| formula | symmetry | system | method | minimum optical phonon frequency ω_min at the Γ point (imaginary modes negative) [cm⁻¹] |
|---|---|---|---|---|
| Sr2TeBr2 | R-3m | +0.75% uniaxial strain along [0001] | DFT-LDA | 55.99 |
| tetragonal yttrium dicarbide | - | +2% [110] uniaxial strain, lateral dimensions fixed | N12 | 295.4 |